First-principles data

[MACE-MPA-0 (machine-learned potential)] Rb5KMo2Se8 (P-42m) (remark: doubtful: the cell and its end members may not have kept one structure): ΔE_mix vs. I-43m K3MoSe4 and I-43m Rb3MoSe4 = 0.575 meV/atom